First-principles data

formula & symmetry & case & functional & remark & result \\
\hline
lone Ta adatom on a suspended 1H-MoS$_2$ sheet, one layer thick, strained 2% in biaxial tension, with two nearest S vacancies on opposite surfaces & - & at the top of the penetration barrier & r2SCAN+rVV10 & - & deformation energy of the sheet 3.67 eV \\
gaseous MgCp2(OH2)⁺ & - & doublet, cation of: aquabis(cyclopentadienyl)magnesium & ωB97X-D3(BJ) & - & zero-point energy 5.214 eV \\
HfZrO4 & Pc & Al on Hf's site next to Ta on Hf's site, polar orthorhombic phase, Hf and Zr in alternate (001) planes, charge +1, spin 1/2, about C1 symmetry, nucleus: O with 2 Hf at 2.02 to 2.22 Å and 1 Zr at 2.15 Å, 2.68 Å from the atom with the most spin & PBEsol on HSE06 geometries & - & isotropic ¹⁷O hyperfine coupling a -8.08 MHz; axial ¹⁷O hyperfine coupling b (A∥ = a + 2b) -13.6 MHz; quadrupole coupling eQVzz/h of ¹⁷O 1.60 MHz; net spin on the atom (in its Voronoi cell) 0.086 electrons \\
amorphous In-Zn oxide (In:Zn = 2:1) & - & O atom (bonded to 3 In and 1 Zn; to 4 In without the defect; 3.25 Å from the defect) at an O vacancy (charge 0; the missing O was bonded to 3 In; nearest metals In at 1.9 Å, In at 2.0 Å, In at 2.5 Å, Zn at 3.0 Å and Zn at 3.1 Å) & r2SCAN & such values missed their lab check; a learned potential made the glass & quadrupole coupling C_Q of ¹⁷O 2.65 MHz; field-gradient asymmetry η 0.51 \\
clean bixbyite In$_2$O$_3$(111) surface & - & etch step *InF2 + HF(g) → *InF2-F + H (on 1 O), where F is shared with In and In (HF splitting its H-F bond; once the site has reacted with 2 HF), 1.78 nm² slab model & transition-state theory on HSE06-D3(BJ)//r2SCAN+rVV10 & not checked against measurements; a lower path may exist & log10 of the rate of crossing the barrier in s⁻¹ (from the gas at 1 Torr, per free site, 600 °C) 0.1; log10 of the rate constant of crossing the barrier in s⁻¹ (from the adsorbed state, 25 °C) -15.2; log10 of the rate constant of crossing the barrier in s⁻¹ (from the adsorbed state, 250 °C) -3.3; log10 of the rate constant of crossing the barrier in s⁻¹ (from the adsorbed state, 600 °C) 3.0 \\
HfO2/SiO2 on Si0.5Ge0.5(001) strained to Si & - & O atom (bonded to 2 Si at 1.65 to 1.66 Å with an angle of 139°; 2.6 Å from the defect's centre; 2.9 Å into the amorphous SiO2 from the Si0.5Ge0.5/SiO2 interface at the channel's upper face) at an O vacancy (charge 0; 2.3 Å into the amorphous SiO2 from the Si0.5Ge0.5/SiO2 interface at the channel's upper face) in a stack & HSE06 & one small model of the interface; the alloy is an ordered stand-in & intrinsic-atomic-orbital (IAO) charge of O (ground state) -0.91 e \\
reaction Mo(CH2CHCH2)Cp(CO)2* → MoCp(CO)2* + CH2CHCH2* on Mo(321) precovered with 6.6 CO per nm² & - & lateral cell area: 1.67 nm² & optB88-vdW//rev-vdW-DF2 & the same calculation in rev-vdW-DF2 missed its lab check on clean surfaces' barriers; the barrier may be far too high, as the path may not begin at the reactant's lowest pose; the clean surface was searched harder than the layer; the saddle is mainly another motion than the bond's breaking; the clean surface's value is doubtful; it binds differently on the clean surface & energy of the transition state less that on the clean surface, both relative to the gas 1.65 eV \\
amorphous In-Ga mixed oxide with a molar In-to-Ga ratio of 1:1 & - & O atom (bonded to 3 Ga; 2.73 Å from the defect) at an O vacancy (charge +2; the missing O was bonded to 1 In and 3 Ga; nearest metals Ga at 2.2 Å, Ga at 2.3 Å, Ga at 2.3 Å, In at 2.7 Å and Ga at 3.0 Å) & r2SCAN & such values missed their lab check; a learned potential made the glass & quadrupole coupling C_Q of ¹⁷O 6.13 MHz; field-gradient asymmetry η 0.19 \\
HCl* to Cl* + H* step over Si-terminated CoSi$_2$(111) pre-covered by N at 5.4 per nm² & - & lateral cell area: 1.12 nm² & optB88-vdW//rev-vdW-DF2 & not checked against measurements; the surface itself rearranges; the layer rearranges into a lower form than its reference; an adsorbed state may be short-lived; only a state on top of the layer, and a chemisorbed one may have been missed; may include a further rebuilding of the surface; the layer is metastable & reaction energy (each species adsorbed separately) -1.02 eV \\
melt-quenched amorphous InGaZnO$_4$ (quench rate 270 K/ps) & - & O atom (neighbours Ga at 1.85 Å (which has 4 O), Ga at 1.85 Å (4 O), In at 2.26 Å (5 O); 2.37 Å from the defect) at an O vacancy (charge +2; the missing O was bonded to 2 Ga and 1 Zn; nearest metals Ga at 2.1 Å, Ga at 2.7 Å, Zn at 2.7 Å, Ga at 3.4 Å and Zn at 3.9 Å) & LAK with a full core hole on r2SCAN geometries & such values missed their lab check; a learned potential made the glass & shift of the onset of the O K-edge absorption (relative to the same atom without the defect) 0.12 eV; shift of the centroid of the O K-edge absorption (relative to the same atom without the defect) 0.14 eV \\
clean Al(111) & - & band of the C-O stretch of CO bonded to Al (mixed with the C-O stretch of CO bonded to Mo; one mode per cell) at the reacting site after the step Mo(CO)6 → Mo(CO)5* + CO*, A$_{cell}$ = 1.1 nm² & r2SCAN+rVV10 & such values missed their lab check in r2SCAN+rVV10; the product may have lower forms & harmonic wavenumber 2050 cm-1 \\
Si(111)-2×2 with adatoms plus rest atoms, clean & - & Zr atom (in Cl3Zr; bonded to 3 Cl, and to 2 Si of the surface) of reacted ZrCl4 (split into Cl3Zr (on Si) and Cl (on Si)), θ = 0.65 nm⁻² & HSE06 ΔSCF on r2SCAN+rVV10 geometries & not checked against measurements; the real surface's full reconstruction is left out; other products may be lower; less sure, as electrons probably drifted into a level that the hole pulls down; less sure for a transition metal in a compound & core-level Zr 3d5/2 binding-energy shift (relative to Zr bonded to 4 Cl in gaseous ZrCl4) -3.79 eV \\
m-hafnium dioxide & - & $\mathrm{Si_{Hf}}$–$\mathrm{H_{i}}$ pair, net magnetization 0 μB (q = +1), 1 μB (q = 0) & r2SCAN & one charge is never the lowest (negative U); the host also self-traps holes; such energies were too low in their lab check & vertical emission energy if radiative (hole capture at charge 0) 0.92 eV \\
an O vacancy in amorphous In-Ga-Zn oxide (In:Ga:Zn = 3:1:1) & - & 168-atom sample no. 4 & HISS + transition-state theory with r2SCAN prefactors & a learned potential made the glass; not checked against measurements & activation energy of the defect's diffusivity (charge +2, 100 to 400 °C) 1.48 eV; log10 of the diffusivity's Arrhenius prefactor in cm²/s (charge +2, 100 to 400 °C) 0.2 \\
H(ads) on RuAl(110), Al/Ru-terminated & - & - & rev-vdW-DF2 & - & shortest bond from adsorbate H to surface Ru 1.81 Å \\
magnesia & #225 & $\mathrm{Al_{Mg}}$–$\mathrm{Ga_{Mg}}$ pair, charge 0, atom: Ga with 6 O at 2.28 to 2.34 Å and 5 Mg at 2.93 to 2.95 Å, part of the defect & r2SCAN ΔSCF & such values missed their lab check, which had only other elements & core-level Ga 2p binding-energy shift (relative to Ga on Mg's site at charge +1) -2.35 eV; initial-state part of the Ga 2p shift (relative to Ga on Mg's site at charge +1) -1.85 eV; final-state (screening) part of the Ga 2p shift (relative to Ga on Mg's site at charge +1) -0.50 eV \\